step Ti(CH3)Cl3* + H* → Ti(CH3)Cl2* + HCl* on the Si-terminated (111) facet of the C54 phase of TiSi2; rev-vdW-DF2; Ti-Cl bond length in the transition state (breaking bond) 3.54 angstrom; Cl–H distance in the transition state, forming bond 1.32 angstrom; ν_imag of the transition state (magnitude, slab frozen) 44 cm⁻¹; net Bader charge of the adsorbate at the transition state -0.33 e; zero-point energy correction to the forward activation energy -0.03 eV
elementary step *TiCl → *Ti + *Cl on the Al-terminated (110) surface of Al3Ti; rev-vdW-DF2; Ti-Cl bond length in the transition state (breaking bond) 3.93 angstrom; ν_imag of the transition state (magnitude, slab frozen) 30 cm⁻¹; net Bader charge of the adsorbate at the transition state -0.27 e; zero-point energy correction to the forward activation energy -0.01 eV
surface reaction Al(C2H5)2* + TiCl4* → Al(C2H5)2Cl* + TiCl3* on the Al-terminated γ-TiAl(110) surface; rev-vdW-DF2 (remark: the program warned about an electronic state; a reactant or product has no intact minimum); Ti-Cl bond length in the transition state (breaking bond) 4.00 angstrom; Al–Cl distance in the transition state, forming bond 3.26 angstrom; ν_imag of the transition state (magnitude, slab frozen) 57 cm⁻¹; net Bader charge of the adsorbate at the transition state -2.30 e